DFT results

crystal & space group & functional & shear modulus [GPa] & Young's modulus [GPa] \\
\hline
BaNi2Ge & Pmmn & r²SCAN & 25 & 66 \\
TaSbO5 & Cc & r2SCAN+rVV10 & 87 & 219 \\
Heusler Co2GeZn & - & r²SCAN & 85 & 221 \\
Ag2CdSSe3Sn & Pc, no. 7 & r2SCAN+rVV10 & 12 & 33 \\
BCdGaO4 & I-4, no. 82 & r²SCAN & 51 & 137 \\
lanthanum rhenium oxide (La3Re2O10) & C2/m, no. 12 & r²SCAN & 57 & 150 \\
lanthanum molybdenum germanide (LaMoGe3) & P6_3/mmc, no. 194 & r²SCAN & 75 & 186 \\
ν-dysprosium borate & - & r²SCAN & 61 & 154 \\
gadolinium indium oxide (Gd3InO6) & Ia-3, no. 206 & r2SCAN+rVV10 & 53 & 143 \\
palladium gallium germanide (Pd8GaGe2) & Immm, no. 71 & r²SCAN & 51 & 138 \\
CoLi4Mn3O16P4 & Pm, no. 6 & r2SCAN+U & 48 & 123 \\
Sc2CuAl3 intermetallic & R-3m, no. 166 & r²SCAN & 72 & 175 \\